- B2 Co3 Fe3 Sb1 [P42/mcm, #132]: PBEsol calculated band gap 0.0 eV
- Ga1 O8 Rb1 Sb2 Zn1 [P42/m, #84]: HSE06 calculated band gap 3.5 eV
- C1 Si1 Ta2 [P63/mmc, #194]: HSE06 calculated band gap 0.0 eV
- As2 Ca2 Mg1 Se1 Zn1 [R3m, #160]: HSE06 calculated band gap 1.9 eV